First-principles data

Formula, Symmetry, Case, Functional, Remark, Result
"aminated monoclinic HfO2(001) slab with 3.8 NH2 and 3.8 OH per nm², both in bridge sites", -, "Hf atom (in C8H25HfN4; bonded to 4 N, and to O and N of the surface) of reacted Hf(NMe2)4 (turned into C8H25HfN4 (with H from the slab, on N and O)), coverage 0.95 per nm²", PBEsol ΔSCF on r²SCAN+rVV10 geometries, "its lab check passed, but had no case like this; the surface is metastable, as it has a lower form; other products may be lower; less sure for a transition metal in a compound", core-level Hf 4f7/2 binding-energy shift (relative to the substrate's own line) -0.76 eV
"initially bare Si(100), with buckled dimers (p(2×2)), after adding 13.5 F per nm²", -, "one impact of a neutral 25 eV Ar atom, incident along the normal, aimed at a point 0.1 Å from the highest atom, which is F, on a line that passes 0.10 Å from F 1.0 Å above the top and 1.01 Å from Si 0.2 Å below the top, slab at 0 K, at the moment of the greatest force on the projectile", PBEsol on r²SCAN geometries, "not checked against measurements; one trajectory, not a mean", potential energy (relative to the slab at rest and the projectile far away) 9.06 eV
α-Al2O3, R-3c, "Ca on Al's site next to Ga on Al's site, charge 0, spin 1/2, about C1 symmetry, nucleus: Al with 6 O at 1.84 to 1.95 Å, 1.95 Å from the atom with the most spin", hybrid DFT (HSE06), -, quadrupole coupling eQVzz/h of ²⁷Al 4.22 MHz; field-gradient asymmetry η 0.59; net spin on the atom (in its Voronoi cell) 0.002 electrons; net s spin on the atom (in its PAW sphere) -0.001 electrons; net d spin on the atom (in its PAW sphere) 0.002 electrons
reactant complex of the gas-phase oxidative addition Rh(acac) + HF → RhH(acac)F, -, triplet; acac: acetylacetonate, ωB97X-D3(BJ), -, F-H distance (bond that the reaction breaks) 0.96 Å; F-H Mayer bond order (bond that the reaction breaks) 0.88; Rh-F distance (bond that the reaction forms) 2.58 Å; Rh-F Mayer bond order (bond that the reaction forms) 0.15; Rh-H distance (bond that the reaction forms) 2.46 Å; Rh-H Mayer bond order (bond that the reaction forms) 0.00
Ca interstitial in a-LaAlO3, -, "charge +2, mean over cells", r²SCAN+rVV10 on r²SCAN geometries, not checked against measurements; a learned potential made the glass, barrier to migrate 10 Å from its lowest site 3.26 eV
zinc-blende InP, F-43m, "Nb on In's site, net spin 0 μB at charge +2 and 1 μB at charge +1", hybrid DFT (HSE06), -, mass-weighted displacement ΔQ between the charge states (+2/+1) 1.50 amu^½ Å; largest displacement of an atom between the charge states (+2/+1) 0.05 Å
amorphous HfSiO4, -, "reaction Si-O + NH3 → Si-NH2 + H-O of one molecule with one Si-O bond, mean over 3 typical bonds", r²SCAN+rVV10, "barely checked against measurements; a learned potential made the glass; probably about 0.2 eV too low, to judge by coupled cluster on molecules; the search is unsure in glasses with a metal; at some sites the attacked bond doesn't fully break; the search may have missed a lower form; at some sites a higher saddle may lie on the way", transition-state energy (relative to the free gas and the empty glass) 1.49 eV
N2(ads) on Rh(111) precovered with cyclopentadienyl (Cp) groups at 1.9 per nm², -, 1.57 nm² cell, r²SCAN+rVV10//rev-vdW-DF2, the same calculation in rev-vdW-DF2 missed its lab check on clean surfaces; the slab's lower magnetic state isn't used, adsorption energy (negative if bound) -0.72 eV
TiAlN2, "I4_1/amd, No. 141", "Ta substituting for Ti, an ordered alloy", DFT (r2SCAN), not checked against measurements, solution energy (against bulk Ta and bulk Ti) 1.85 eV
GaAlAs2 in the P-4m2 structure with 3.12% substitution of As by S (6.8×10²⁰ cm⁻³), -, "ordered alloy, periodic array of neutral dopants, at the undoped r2SCAN lattice, no spin-orbit coupling", HSE06 on r²SCAN geometries, not checked against measurements, shift on doping of the lowest level into which the conduction band edge splits -0.264 eV; spectral weight of the lowest level into which the conduction band edge splits 27 %; shift on doping of the second-lowest level into which the conduction band edge splits -0.048 eV; spectral weight of the second-lowest level into which the conduction band edge splits 49 %; shift on doping of the third-lowest level into which the conduction band edge splits 0.012 eV; spectral weight of the third-lowest level into which the conduction band edge splits 19 %
hydroxylated anatase TiO2(001) surface (4.7 terminal OH/nm²), -, "C atom (bonded to 2 H and 2 C; one of 2 alike) of intact adsorbed BuPO3H2, coverage 0.78 per nm²", PBEsol ΔSCF on r²SCAN+rVV10 geometries, "its lab check passed, but had no case like this; the real surface's full reconstruction is left out", "core-level C 1s binding energy (from the vacuum level of the adsorbate-free surface, calibrated to one measured line) 290.46 eV"
α-AlF3(01-12) at its sixfold site, -, "ligand transfer F* + AlCl(CH3)2 → Cl* + AlF(CH3)2, which hands Cl to a top Al atom (originally bonded to 6 F; already with 1 Cl in place of as many F), 1.92 nm² cell", r²SCAN+rVV10, not checked against measurements, adsorption energy before reaction (negative if bound) -2.25 eV
c-BN, -, "complex of C substituting for B and Mg substituting for B, charge -1, spin 1/2, about C1 symmetry, nucleus: B with 4 N at 1.54 to 1.57 Å, 2.31 Å from the atom with the most spin", r²SCAN on HSE06 geometries, this charge is never the stable one, quadrupole coupling eQVzz/h of ¹¹B 0.30 MHz; net spin on the atom (in its Voronoi cell) 0.021 electrons
"Ru(0001), with a full layer of H in fcc hollows", -, "surface Ru atom (bonded to 2 H and 9 Ru, and to N of the adsorbate; 0.1 Å above the adsorbate-free surface's top heavy atom; one of 2 alike) beside intact adsorbed Al(NMe2)3, coverage 0.99 per nm²", PBEsol ΔSCF on r²SCAN+rVV10 geometries, "its lab check passed, but had no case like this; a bond of the surface opens", "core-level Ru 3d5/2 binding energy (from the Fermi level, calibrated to one measured line) 279.89 eV; core-level Ru 3d5/2 binding-energy shift (relative to the substrate's own line) -0.10 eV"
pristine Pt(111), -, "ordered monolayer of the thiol C6H5F9S (R-SH → RS* + ½ H2, R = 1H,1H,2H,2H-perfluorohexyl), 3 molecules per nm², 1 per cell", r²SCAN+rVV10 on rev-vdW-DF2 geometries, this kind of calculation missed its lab check; such changes were mostly too negative, change in work function on coating -0.89 eV
reaction chd* → cyclo[CH2CHCHCHCHCH]* + H* on Si/Ti-terminated C54-TiSi2(131) (axes a < b < c), -, "chd: 1,3-cyclohexadiene", harmonic transition-state theory on r²SCAN+rVV10//rev-vdW-DF2, the same calculation in rev-vdW-DF2 missed its lab check on barriers, "log10 of the forward rate constant in s⁻¹ (200 °C) 7.2; log10 of the forward rate constant in s⁻¹ (300 °C) 8.2; log10 of the forward rate constant in s⁻¹ (400 °C) 8.8; log10 of the backward rate constant in s⁻¹ (300 °C, per site at unit coverages) 9.2; log10 of the reaction probability per collision from the gas (300 °C) 0.0"
O_i point defect near the interface of a-Al2O3 on a-In3GaZn2O8, -, "0.3 Å into the amorphous Al2O3 from interface 1, bonded to 3 Al at charge 0, bonded to 3 Al + 1 In at charge -2, Fermi level at the VBM of amorphous In3GaZn2O8, against O2 molecules", HISS, one site in one model; not checked against measurements, formation energy (charge -2) 6.22 eV
amorphous oxide of Ga and Zn in the atomic ratio 1:1, -, "Ga atom (bonded to 4 O; 3.23 Å from the defect) at interstitial H (charge -1; as a hydroxyl; nearest metals Ga at 2.5 Å, Zn at 2.6 Å, Zn at 2.8 Å, Zn at 2.8 Å and Ga at 3.1 Å)", HSE06 on r²SCAN geometries, such values missed their lab check; a learned potential made the glass; metals trap two of the electrons; includes a lasting rearrangement of the glass, quadrupole coupling C_Q of ⁷¹Ga 16.6 MHz
InGaZnO4, -, "recoiling O atom, layered, Ga/Zn-ordered structure, axes b < a < c, bonded to 3 In and 1 Zn, 182-atom cell at 0 K, kicked along [0.04 1 0.49], 31° from pointing at a bonded neighbour, on a line that passes 1.1 Å from the O atom 2.6 Å ahead", r²SCAN molecular dynamics, "this method missed its lab check in oxides; may be off, as a trajectory didn't conserve energy well; from the kinematics of one head-on collision with a free atom", minimum Xe ion energy to give the threshold recoil (for any lasting damage) 50.9 eV; minimum electron energy to give the threshold recoil (for any lasting damage) 128 keV
gas-phase dissociation Hf(OMe)4(OMe2) → Hf(OMe)3(OMe2) + OCH3, -, -, r²SCAN-D4//ωB97X-D3(BJ), not checked against measurements, bond dissociation energy at 0 K 4.90 eV
"reaction of MoOCl4(g) with 4 Al(CH3)3(g) to give Mo(s), 4 Al(CH3)2Cl(g), CO(g) and 3 CH4(g)", -, -, rev-vdW-DF2, "this method missed its lab check, putting depositions too far uphill", electronic reaction energy -3.91 eV; reaction free energy with each gas at 1 bar (200 °C) -5.66 eV; reaction free energy with each gas at 1 bar (300 °C) -6.02 eV; reaction free energy with each gas at 1 bar (400 °C) -6.37 eV
amorphous oxide of Ga and Zn in the atomic ratio 5:1, -, "mean spectrum of 64 random O atoms, defect-free, 1 eV broadening, energy scale calibrated to ZnO's measured peak", r²SCAN with half a core hole, not checked against measurements; a learned potential made the glass, peak cross-section of the O K-edge absorption (the only peak) 1.03 Mb
amorphous In-Ga-Zn oxide (In:Ga:Zn = 1:1:2), -, "O atom (bonded to 3 In and 1 Zn; 3.97 Å from the defect) at interstitial H (charge -1; as H on metal; nearest metals Ga at 1.7 Å, In at 1.9 Å, Zn at 2.8 Å, Zn at 2.9 Å and Zn at 3.2 Å)", LAK on r²SCAN geometries, such values missed their lab check; a learned potential made the glass; usually not the lowest form at this charge, quadrupole coupling C_Q of ¹⁷O -1.79 MHz
gas-phase reaction Hf(OH)3Cl + H2O → Hf(OH)4 + HCl, -, -, ωB97M-V//ωB97X-D3(BJ), this method missed its lab check on transition metals' reaction enthalpies, reaction enthalpy at 298 K 37.9 kJ/mol; Gibbs energy of reaction at 100 °C and 1 bar 34.7 kJ/mol; Gibbs energy of reaction at 200 °C and 1 bar 34.0 kJ/mol; Gibbs energy of reaction at 300 °C and 1 bar 33.3 kJ/mol; Gibbs energy of reaction at 400 °C and 1 bar 32.4 kJ/mol
alpha-quartz SiO2, P3221, "Al on Si's site next to interstitial K, charge +1, spin 1/2, about C1 symmetry, nucleus: O with 2 Si at 1.61 to 1.62 Å, 2.56 Å from the atom with the most spin", r²SCAN on HSE06 geometries, "HSE06, which gave the structure, may spread the hole too far", quadrupole coupling eQVzz/h of ¹⁷O -4.59 MHz; net spin on the atom (in its Voronoi cell) 0.070 electrons
ZrSiO4, I41/amd, "La on Zr's site next to La on Zr's site, charge -1, spin 1/2, about Cs symmetry, nucleus: Zr with 8 O at 2.08 to 2.32 Å, 4.53 Å from the atom with the most spin", DD-PBE0 on HSE06 geometries, -, quadrupole coupling eQVzz/h of ⁹¹Zr -22.4 MHz; net spin on the atom (in its Voronoi cell) -0.005 electrons
CHN(CH)CHCHN* → CHN(C)CHCHN* + H* on Co/Si-terminated CoSi2(110), -, -, optB88-vdW//rev-vdW-DF2, the same calculation in rev-vdW-DF2 missed its lab check, activation barrier from the adsorbed reactant 0.97 eV
breaking of the Hf-O bond by H3PO4(aq) in hafnium silicate modeled as the cluster HfF3-OSi(OH)3, -, "3 further explicit waters, etchant at 1 mol/L, a path on which the metal first binds the new group", LC-ωPBE-D3(BJ)/SMD//B3LYP-D4, "this method missed its lab check; the change with temperature is unreliable; the metal has fewer neighbors than in many solids, so may react far more easily than its film; the metal may hold too few waters; ωB97M-V's barriers on metals are below measured ones; forms with a further bridge, which can be much lower, were left out", "log10 of the Eyring rate per bond in s⁻¹ (80 °C, 1 mol/L of etchant) 6.5; log10 of the Eyring rate per bond in s⁻¹ (160 °C, 1 mol/L of etchant) 7.6"
isolated Zn adatom on clean wurtzite ZnO(10-10), -, unreacted with the surface, rev-vdW-DF2, the same calculation in r2SCAN+rVV10 missed its lab check, binding energy against the free atom (positive if bound) 0.79 eV
a shorted capacitor of wurtzite Ga0.67Sc0.33N (0001) between CoAl(110) electrodes, -, "8 cation planes thick, ordered alloy with zigzag chains of the rarer cation, CsCl-type CoAl strained to fit the film, abrupt single-domain model", RPBE on r²SCAN+rVV10 geometries, not checked against measurements; the electrode is strained by up to 6.6%, out-of-plane electric field in the film (negative if it opposes the polarization) 3.9 MV/cm
NH2NH(ads) on Ir(111) precovered with cyclopentadienyl (Cp) groups at 1.9 per nm², -, 1.61 nm² cell, r²SCAN+rVV10//rev-vdW-DF2, the same calculation in rev-vdW-DF2 missed its lab check on clean surfaces; the layer has a lower arrangement that the search missed; the clean surface's cell may differ in width, change in adsorption energy from the clean surface (positive if weaker) 0.47 eV
"bare tetragonal SrTiO3(001), SrO-ended", -, "ordered monolayer of the phosphonic acid C8H19O3P (R-PO(OH)2 → RPO3H* + H*, R = octyl, H* on a surface anion), 3.3 molecules per nm², 1 per cell", BEEF-vdW on rev-vdW-DF2 geometries, this kind of calculation missed its lab check; such changes were mostly too negative, "change in work function on coating (the step in the vacuum level, with no band bending) 2.01 eV"